cubic InNiSn in F-43m, no. 216 | hybrid DFT (HSE06) | C44: 41.47 GPa | ν_VRH: 0.294 | longitudinal sound velocity vl (polycrystalline): 4.294 km s⁻¹ | isotropic aggregate VS: 2.317 km s⁻¹ | Debye temperature from elastic constants: 286.2 K
VNb5N6 in R32 | SevenNet-l3i5 (machine-learned potential) | C44: 125.2 GPa | ν_VRH: 0.280 | longitudinal sound velocity vl (polycrystalline): 7.860 km s⁻¹ | isotropic aggregate VS: 4.345 km s⁻¹ | Debye temperature from elastic constants: 650.6 K
tetragonal Mg3Sc2Ru in P4/mmm, no. 123 | PET-OMat-S (machine-learned potential) | C44: 44.92 GPa | ν_VRH: 0.247 | longitudinal sound velocity vl (polycrystalline): 5.392 km s⁻¹ | isotropic aggregate VS: 3.127 km s⁻¹ | Debye temperature from elastic constants: 373.3 K
trigonal Cd2Hg3Zn3S8 in P3m1, no. 156 | Stillinger-Weber (force field) | C44: 27.03 GPa | ν_VRH: 0.323 | longitudinal sound velocity vl (polycrystalline): 4.599 km s⁻¹ | isotropic aggregate VS: 2.353 km s⁻¹ | Debye temperature from elastic constants: 276.4 K